DFT results

DFT (PBE) gives Ag3AuCu2Sn2 (Amm2) (-1.5% (001) biaxial strain) an electronic density of states near the Fermi level (within about 0.2 eV) of 0.262 states/eV per atom and a mean biaxial stress (tension positive) of -1.086 GPa.
PET-OMat-S (machine-learned potential) predicts that AlBN2 (R3m) (+2% (0001) biaxial strain) has a frequency of the lowest Γ-point optical mode (negative values denote imaginary frequencies) of 306.9 cm⁻¹.
DFT (r2SCAN) predicts that KNi2Se2 (I4/mmm) (+2% biaxial strain in the (001) plane) has an electronic density of states near the Fermi level (within about 0.2 eV) of 1.104 states/eV per atom, a strain-induced change in total energy of 3.315 meV per atom and a mean biaxial stress (tension positive) of 1.177 GPa.
DFT (r2SCAN) predicts that a freestanding sheet of GeSSe (ε_biax = +1.6% in plane) (remark: doubtful) has an ionization potential (IP) of 6.18 eV.
DFT (PBEsol) predicts that Bi3Fe2AlO9 (Cmmm) has a computed band gap of 0.00 eV.
DFT (PBEsol) predicts that Ni3Sb (P63/mmc) (+0.5% (0001) biaxial strain) has an electronic density of states near the Fermi level (within about 0.2 eV) of 0.797 states/eV per atom, a strain-induced change in total energy of 0.608 meV per atom and a mean biaxial stress (tension positive) of 1.378 GPa.
hybrid DFT (HSE06) predicts that lead titanate (Pm-3m) (same cell size and shape as PbHfO3) has a computed smallest direct gap of 2.837 eV.
DFT (PBE) predicts that Mn4PtHg (Pmc21) has a formation energy per atom of 0.07 eV per atom.
DFT (PBEsol) gives GaAl2Bi3 (Imm2) an isotropic shear modulus μ (Hill approximation) of 21.56 GPa, a Young's modulus (Voigt–Reuss–Hill average) of 55.35 GPa, a ν_VRH of 0.284, a longitudinal acoustic velocity (polycrystalline average) of 3.313 km/s, a speed of sound (shear waves, polycrystal) of 1.820 km/s and a Debye characteristic temperature from elastic data of 190.4 K.
GFN1-xTB (tight binding) predicts that W3SnS7Se (P3m1) has an orientationally averaged effective hole mass (harmonic average) of 1.474 m_0.
DFT (PBE) gives TiTa4Ni3 (I4/mcm) a formation energy per atom of -0.16 eV per atom.
DFT (PBE) predicts that a sheet of LaYGeI2 (-1.5% biaxial strain in its plane) (remark: doubtful: the gap is so narrow that the bands may be inverted) has an electron effective mass m* of 0.21 m_0.
HSE06@PBE predicts that K4InTaCl12 (R-3m) (+3% (0001) biaxial strain) has a computed smallest direct gap of 3.420 eV.
DFT-LDA predicts that YLuTa2O8 (P2) has a computed smallest direct gap of 4.301 eV.
DFT (PBE) predicts that lithium hexafluoroplatinate(IV) (P42/mnm) (+2% (001) biaxial strain) has a strain-induced change in total energy of 2.736 meV per atom and a mean biaxial stress (tension positive) of 1.781 GPa.
DFT (PBEsol) predicts that Sc2AlN3 (R3) has a frequency of the lowest Γ-point optical mode (negative values denote imaginary frequencies) of 130.2 cm⁻¹.
DFT (PBE) gives Co3PdSi4 (R3) (+1.5% uniaxial strain along [0001]) an atomic volume of 11.8 Å3/atom.
PET-OMAD-S (machine-learned potential) gives scandium nitride (F-43m) (same cell size and shape as InN) an isotropic shear modulus μ (Hill approximation) of 50.55 GPa, a Young's modulus (Voigt–Reuss–Hill average) of 129.8 GPa, a C11 of 145.2 GPa, a C12 of 77.12 GPa and a C44 of 65.89 GPa.
HSE06@PBE gives GeSi2O6 (C2) (-1.6% (001) biaxial strain) a computed smallest direct gap of 6.894 eV.
AM05 gives HfTiNb2C2N2 (P3m1) an atomic volume of 10.7 Å3/atom.
DFT (PBEsol) predicts that MgCd2ZnTe4 (Cm) (+1.5% shear, axes [100] and [010]) has an orientationally averaged effective hole mass (harmonic average) of 0.225 m_0, a strain-induced change in total energy of 0.268 meV per atom and a shearing stress (τ) of 0.170 GPa.
SevenNet-l3i5 (machine-learned potential) gives VGeGa (Fdd2) a frequency of the lowest Γ-point optical mode (negative values denote imaginary frequencies) of 85.77 cm⁻¹.
DFT (r2SCAN) gives Th2Ag (I4/mcm) a frequency of the lowest Γ-point optical mode (negative values denote imaginary frequencies) of 54.85 cm⁻¹.
DFT (PBE) predicts that HfTaCr4 (P63/mmc) has a highest spin moment of any atom of 0.000 μB.